Computed values

crystal	space group	case	functional	avg. NN distance r$_{NN}$ [Å]	z$_{max}$ − z$_{min}$ of the slab's atomic positions [Å]	minimum nearest-neighbour distance [Å]
InTaS2Se2	P21/c	(001) surface, 6.3 Å film	DFT-PBEsol	2.405	5.923	2.296